atomic C on the Mo(100) surface, 1.3 C atoms/nm², most stable site | r2SCAN+rVV10 on rescaled rev-vdW-DF2 geometries (remark: the same calculation in rev-vdW-DF2 missed its lab check on pure metals) | formation energy of adsorbed carbon from CH4(g) with 2 H2(g) as byproduct (negative means exothermic): -0.09 eV
H-passivated InN(0001) (2×2) surface with N adatoms, reaction InCH3(g) → InCH3* (adsorption of a growth species), periodic surface cell, 1.30 nm² | rev-vdW-DF2//r2SCAN+rVV10 (remark: not checked against measurements; a bond of the slab itself opens) | energy of the adsorbed system relative to the separated surface and adsorbate: -1.77 eV
atomic O adsorbate on the W(100) slab, 1.2 oxygen atoms per square nanometre, energetically most favourable site | RPBE on rescaled rev-vdW-DF2 geometries (remark: the same calculation in rev-vdW-DF2 missed its lab check on pure metals) | ΔE_ads for H2O(g) + * → O* + H2(g) (negative if exothermic): -1.52 eV
single CO molecule on freestanding single-layer 1H-MoS2 with a V_MoS6 vacancy complex (one Mo and all six neighbouring S removed) | r2SCAN+rVV10 (remark: r2SCAN+rVV10 missed its lab check on the few such cases measured; the molecule can also react with the sheet) | energy of the physisorbed state relative to the separated adsorbate and surface: -0.157 eV
adsorbate-free GaAs(110), reaction GaCl(g) → GaCl* (adsorption of a growth species), periodic surface cell, 1.35 nm² | r2SCAN+rVV10 (remark: not checked against measurements) | energy of the adsorbed system relative to the separated surface and adsorbate: -1.12 eV
O* on Al/Ru-terminated RuAl(110), 1.3 oxygen atoms per square nanometre, energetically most favourable site | r2SCAN+rVV10 on rescaled rev-vdW-DF2 geometries (remark: the same calculation in rev-vdW-DF2 missed its lab check on pure metals; the slab may have a lower magnetic state) | ΔE_ads for H2O(g) + * → O* + H2(g) (negative if exothermic): -0.86 eV
atomic O on the ferromagnetic Ni(100) surface, 1.8 oxygen atoms per square nanometre, energetically most favourable site | r2SCAN+rVV10 on rescaled rev-vdW-DF2 geometries (remark: the same calculation in rev-vdW-DF2 missed its lab check on pure metals) | ΔE_ads for H2O(g) + * → O* + H2(g) (negative if exothermic): -0.62 eV
atomic N on the Al/Rh-terminated RhAl(110) surface, 1.3 N atoms/nm², most stable site | rev-vdW-DF2 (remark: this method missed its lab check on pure metals) | Ead of N with μ_N = E(NH3) − (3/2) E(H2) (gas-phase molecules, negative if exothermic): 1.07 eV
P adatom on the Si-terminated Mo3Si(110) surface, 1.5 phosphorus atoms per square nanometre, energetically most favourable site | rev-vdW-DF2 (remark: this method missed its lab check on pure metals) | Ead of P with μ_P = E(PH3) − (3/2) E(H2) (gas-phase molecules, negative if exothermic): -1.34 eV
C* on Si/Ti-terminated Ti5Si3(0001), 2.1 carbon atoms per square nanometre, energetically most favourable site | BEEF-vdW on rescaled rev-vdW-DF2 geometries (remark: the same calculation in rev-vdW-DF2 missed its lab check on pure metals) | formation energy of adsorbed carbon from CH4(g) with 2 H2(g) as byproduct (negative means exothermic): 1.06 eV
atomic C on the Ni-terminated δ-Ni2Si(100) surface, b < a < c setting, C coverage 1.9 nm⁻², lowest-energy site | BEEF-vdW on rescaled rev-vdW-DF2 geometries (remark: the same calculation in rev-vdW-DF2 missed its lab check on pure metals; the clean slab may be magnetic) | formation energy of adsorbed carbon from CH4(g) with 2 H2(g) as byproduct (negative means exothermic): 2.63 eV
atomic F adsorbate on the Pd(111) slab, 1.7 fluorine atoms per square nanometre, energetically most favourable site | RPBE on rescaled rev-vdW-DF2 geometries (remark: the same calculation in rev-vdW-DF2 missed its lab check on pure metals) | energy of HF(g) → adsorbed F + ½ H2(g), negative if exothermic: 0.70 eV
atomic C on the Si-terminated MnP-type RhSi(011) surface, b < a < c setting, C coverage 1.3 nm⁻², lowest-energy site | rev-vdW-DF2 (remark: this method missed its lab check on pure metals) | formation energy of adsorbed carbon from CH4(g) with 2 H2(g) as byproduct (negative means exothermic): 2.83 eV